We ran r²SCAN on a platinum interstitial defect (Pt_i) in beta-silicon nitride (overall spin moment 1 μB when the defect charge is -1, 0 μB when it is -2) (remark: one charge is never the lowest (negative U); such values missed their lab check) and found that its spectral width of the emission at T = 0 K (e⁻ capture, initial q = -1) is 0.59 eV and its PL band width W(0 K) for hole capture by the -2 state is 0.56 eV.
We ran HISS on a mercury-for-hafnium substitution (Hg_Hf) in m-hafnium oxide (overall spin moment 0 μB when the defect charge is +2, 1 μB when it is +1) (remark: such values missed their lab check) and found that its spectral width of the emission at T = 0 K (e⁻ capture, initial q = +2) is 0.55 eV.
We ran DD-r²SCAN on a platinum interstitial defect (Pt_i) in 4H-silicon carbide (overall spin moment 1 μB when the defect charge is -1, 0 μB when it is -2) (remark: such values missed their lab check) and found that its PL band width W(0 K) for hole capture by the -2 state is 0.42 eV.
We ran r²SCAN on interstitial Cu in diamond cubic Si [Fd-3m] (net spin 0 μB at charge +1 and 1 μB at charge 0) (remark: depends on the cell's size; such values missed their lab check) and found that its spectral width of the emission at T = 0 K (e⁻ capture, initial q = +1) is 0.04 eV and its PL band width W(0 K) for hole capture by the 0 state is 0.04 eV.
We ran DD-r²SCAN on a carbon interstitial defect (C_i) in corundum (alumina) (overall spin moment 0 μB when the defect charge is 0, 1 μB when it is -1) (remark: a lower electronic state was found; such values missed their lab check) and found that its spectral width of the emission at T = 0 K (e⁻ capture, initial q = 0) is 0.77 eV and its PL band width W(0 K) for hole capture by the -1 state is 0.80 eV.